PBEsol predicts that N substituting for O (site 4 of 4) in ScTaO4 [P21] (6.25% N) has a net magnetic moment of the simulation cell (spin only) of 0.999 μ_B and a largest local magnetic moment (spin contribution) of 0.434 μ_B.
HSE06 predicts that the (010) facet of SrLiAs [Pnma] (11.2 Å film) has an electron affinity χ of 1.75 eV.
HSE06 gives the (100) facet of AlGaIn2Te4 [I-42m] (12.4 Å film) a ⟨dNN⟩ of 2.823 Å, a slab thickness between the outermost nuclei of 11.32 Å and a shortest interatomic distance of 2.612 Å.
r2SCAN predicts that neutral V_{O} (site 1 of 4) in ReW2O9 [Cmmm] (24-atom cell) has an average displacement of first-nearest-neighbor atoms away from the defect site of 0.238 Å and a maximum host-atom displacement of 0.254 Å.
r2SCAN+rVV10 predicts that SnRhTa4 [I422] has a volume per atom of 18.0 Å^3/atom.
r2SCAN+D3(BJ) gives the (110) facet of AgK4Cl5 [I4] (13.5 Å film) (remark: doubtful: it includes the strain energy of another functional's geometry) a specific surface energy of 0.32 J/m^2.
MACE-MPA-0+D3(BJ) (machine-learned potential) predicts that Pd_{Al} in chalcopyrite copper aluminum telluride (1 in 8) has a substitutional energy of 1.18 eV.
vdW-DF-cx gives the (11-20) surface of BaLa2Co [R3m] (4.1 Å film) a calculated band-gap energy of 0.00 eV.
SevenNet-0 (machine-learned potential) predicts that Cd2SiGeP4 [I-4] has an enthalpy of formation of -0.17 eV/atom.
HSE06 gives Si_{Ge} (9-fold site) in Zr5Ge3 [Fmmm] (1 in 12) a mean density of states in a window of roughly ±0.4 eV centred on EF of 0.678 states/eV per atom.
PET-OMat-S (machine-learned potential) predicts that Mo_{Cr} (site 2 of 2) in trichromium dicarbide [Cmcm] (1 in 18) has a substitutional energy of 0.25 eV.
HSE06 gives the (110) facet of GaSrBa2 [P4/mmm] (14.5 Å film) a mean density of states in a window of roughly ±0.2 eV centred on EF of 0.657 states/eV per atom.
r2SCAN predicts that ScLuMgB6 [P-6m2] has a transverse sound velocity vt of the polycrystalline aggregate of 5.622 km/s and a θD^el of 843.5 K.
r2SCAN predicts that the (11-20) facet of Al3GaN2P2 [P3m1] (3.5 Å film) has an electron affinity χ of 2.99 eV.
OFR2 gives AuIr5 [P2/m] a volume per atom of 14.6 Å^3/atom.
HISS gives neutral Pt_{Ir} in Pt7Ir [Fm-3m] (32-atom cell) a mean density of states in a window of roughly ±0.4 eV centred on EF of 1.099 states/eV per atom.
r2SCAN gives the (110) surface of Ni3Te2Se4 [C2/m] (14.4 Å film) a mean density of states in a window of roughly ±0.2 eV centred on EF of 0.618 states/eV per atom.
r2SCAN predicts that MnAu4Ag [P4/mmm] (remark: not the ground state) has a lattice constant a of 3.430 Å and a c-axis length of 8.810 Å.
HSE06 predicts that neutral V_{Ge} in GeAl2O4 [Ama2] (42-atom cell) has an average displacement of first-nearest-neighbor atoms away from the defect site of 0.167 Å and a maximum host-atom displacement of 0.370 Å.
r2SCAN predicts that the (100) surface of Ta2RuSi2 [C2/m] (8.6 Å film) has a WF of 4.21 eV.
HISS predicts that the (10-10) facet of indium antimony telluride [P-3m1] (14.9 Å film) has a calculated band-gap energy of 0.00 eV.
GFN1-xTB (tight binding) gives N substituting for C (site 7 of 8) in TaSi7C8 [R3m] (12.5% N) a mean density of states in a window of roughly ±0.4 eV centred on EF of 0.155 states/eV per atom.
LDA gives a neutral Ba vacancy (3-fold site) in Ba5As2 [P-1] (28-atom cell, As-rich) (remark: doubtful: it includes the strain energy of another functional's geometry) a defect formation energy of 0.59 eV.
HSE06 predicts that neutral Va_{V} in scheelite-type scandium orthovanadate (24-atom cell, from the pure elements) (remark: doubtful: it includes the strain energy of another functional's geometry) has a defect formation energy of 16.34 eV.
MS1 gives neutral V_{Zn} (site 4 of 5) in Zn5MgS3Te3 [P3m1] (36-atom cell, from the pure elements) (remark: doubtful: it includes the strain energy of another functional's geometry) a defect formation energy of 2.08 eV.
HSE06 predicts that Ni2Ir8V [P-1] has a mean density of states in a window of roughly ±0.4 eV centred on EF of 0.691 states/eV per atom.
r2SCAN predicts that Ga6Hg2CdHf3 [C2/m] has a calculated density of 11.26 g/cm^3, a ⟨dNN⟩ of 2.906 Å, a lattice constant a of 10.02 Å, a b of 6.003 Å, a c-axis length of 7.204 Å and an interaxial angle β in the conventional cell of 93.27 deg.
AM05 predicts that ZnNiPt2 [I4/mmm] (remark: doubtful: it includes the strain energy of another functional's geometry) has an enthalpy of formation of -0.31 eV/atom.
r2SCAN gives the (110) facet of InSc2Mg [Pmmm] (5.2 Å film) a ⟨dNN⟩ of 3.075 Å, a slab thickness between the outermost nuclei of 2.694 Å and a shortest interatomic distance of 3.064 Å.
MS-B86bl predicts that ZnInBr3 [P1] has a calculated largest gap near EF of 2.946 eV and a calculated energy separation between the highest filled and lowest empty states of 2.946 eV.
HSE06 gives Br_{F} (site 3 of 6) in a sheet of AgNb2F12 (1 in 24) a calculated largest gap near EF of 3.564 eV and a calculated energy separation between the highest filled and lowest empty states of 1.294 eV.
r2SCAN predicts that the (100) surface of K2AgVSe4 [Fddd] (7.3 Å film) has a ⟨dNN⟩ of 2.604 Å, a slab thickness between the outermost nuclei of 7.094 Å and a shortest interatomic distance of 2.250 Å.